Simulation summary

r2SCAN shifted to the HSE06 gap gives AlS (Pnnm) a refractive index at 589 nm (along a) of 2.42, a refractive index at 589 nm (along b) of 2.44 and a refractive index at 589 nm (along c) of 2.45.
r2SCAN+rVV10 gives Cs6ICl5 (C2/m) a hole mass (along [10−1]) of 2.7 m_e.
r²SCAN predicts that Cu1 In3 Ir2 Mg3 (P-62m) has an electrons per atom (filled shells, In 5p) of 2.6 and a band centre from the Fermi level (filled shells, In 5p) of -3.53 eV.
r²SCAN predicts that Ba1 C2 Ca2 F2 O6 (Cmcm) has a mean Bader charge (Ba) of 1.72 e, a mean Bader charge (Ca) of 1.66 e, a mean Bader charge (C) of 2.33 e, a mean Bader charge (O) of -1.34 e and a mean Bader charge (F) of -0.85 e.